Simulation summary

According to RPBE//rev-vdW-DF2, the reaction W((CH3)3CN)2(N(CH3)2)2(g) → W(s) + 3/2 CH3C(CH2)CH3(g) + 2 CH3NCH2(g) + 2 HCN(g) + 3 H2(g) (remark: this method missed its lab check, putting depositions too far uphill) has an electronic contribution to the reaction energy of 5.95 eV, a Gibbs free energy of reaction at 200 °C and 1 bar partial pressure of each gas of -0.40 eV, a Gibbs free energy of reaction at 300 °C and 1 bar partial pressure of each gas of -1.51 eV and a Gibbs free energy of reaction at 400 °C and 1 bar partial pressure of each gas of -2.62 eV.
According to PW6B95-D3(BJ)//ωB97X-D3(BJ), the gas-phase abstraction Ir(EtCp)(chd) + CH3 → Ir(cyclo[CH2CHCHCHCHCH])(EtCp) + CH4 (chd: 1,3-cyclohexadiene) (remark: the same calculation in ωB97M-V missed its lab check on transition metals' reaction enthalpies) has a 298 K reaction enthalpy of -72.4 kJ/mol.
At the r²SCAN on HSE06 geometries level, the Ti-vacancy pair ($\mathrm{Ti_{Si}}$–$\mathrm{V_{C}}$) in 4H-silicon carbide (4H polytype, charge +1, spin 1/2, on the hexagonal site of C and the quasi-cubic site of Si, about Cs symmetry, nucleus: C with 4 Si at 1.86 to 1.89 Å, 3.64 Å from the atom with the most spin, mean of 2 alike) (remark: in a test radical the isotropic part was over 25% off the all-electron value) shows a carbon-13 contact hyperfine coupling of 13.7 MHz and a b(¹³C) (where A∥ = a + 2b) of 2.70 MHz.
At the r²SCAN-D4//ωB97X-D3(BJ) level, the gas-phase dissociation Bi(NMe2)2 → Bi(NMe2) + NMe2 (remark: not checked against measurements; a ground state's spin is unsure) shows an energy required to break the bond at T = 0 K of 1.28 eV.
At the r²SCAN level, an In atom (bonded to 5 O; 3.28 Å from the defect) at interstitial H (charge -1; as a hydroxyl; nearest metals Ga at 2.4 Å, In at 2.7 Å, In at 2.8 Å, In at 2.8 Å and In at 3.2 Å) in amorphous InGaO_x (In/Ga = 2/1) (remark: such values missed their lab check, which had only other elements; a learned potential made the glass; it may ionize in a larger cell; metals trap two of the electrons, and in HSE06 such forms are almost never as stable as charge +1) shows a ¹¹⁵In NQCC (C_Q) of 258 MHz and an EFG tensor asymmetry of 0.87.
According to rev-vdW-DF2, one molybdenum atom adsorbed on the bare (001) face of β-phase Mo$_{2}$N (remark: the same calculation in r2SCAN+rVV10 missed its lab check on metal adatoms; the adatom is metastable, as it's lower once it enters or rearranges the surface) has an adatom adsorption energy E$_{ads}$ (gas-phase atom as zero, negative if bound) of -4.559 eV.
At the r²SCAN on r²SCAN+rVV10 geometries level, an N atom (in C8H21N2Si; bonded to H, C and Si, and to Si of the surface) of reacted SiH2(NHtBu)2 (split into C8H21N2Si (on Co and Si) and H (on Co and Si)) on clean Si-Co-Si trilayer-terminated CoSi$_{2}$(111) (coverage 0.91 × 10¹⁴ cm⁻²) (remark: other products may be lower) shows a Q$_{Bader}$ of N (ground state) of -1.62 e, a net Bader charge of the core-ionized nitrogen atom, core-hole charge included of -1.44 e and a number of electrons gained by the adsorbate on core-hole formation from Bader analysis, which overestimates the charge transfer of 0.53.
At the CCSD(T)//ωB97X-D3(BJ) level, the gas-phase dissociative electron attachment e⁻ + Ag(O2CH) → Ag + O2CH⁻ (remark: not checked against measurements) shows a thermochemical onset at 0 K of -0.34 eV.